DFT results

1. surface-bound C2H4 on the (100) facet of rhodium, supercell area of 1.16 nm²: r2SCAN+rVV10//rev-vdW-DF2 (remark: at best metastable in rev-vdW-DF2; a forced packing, past saturation) mean adsorption energy (per adsorbate, negative for favorable adsorption) at a surface density of 7.7 nm⁻² -0.69 eV
2. adlayer of cod on Al/Cu-terminated θ-CuAl2(101), 1.88 nm² cell, cod: 1,5-cyclooctadiene: RPBE//rev-vdW-DF2 (remark: not checked against measurements) mean adsorption energy (per adsorbate, negative for favorable adsorption) at a surface density of 0.5 nm⁻² 0.46 eV, mean adsorption energy (per adsorbate, negative for favorable adsorption) at a surface density of 1.6 nm⁻² 0.56 eV, mean adsorption energy (per adsorbate, negative for favorable adsorption) at a surface density of 2.1 nm⁻² 0.54 eV, mean adsorption energy (per adsorbate, negative for favorable adsorption) at a surface density of 3.2 nm⁻² 0.88 eV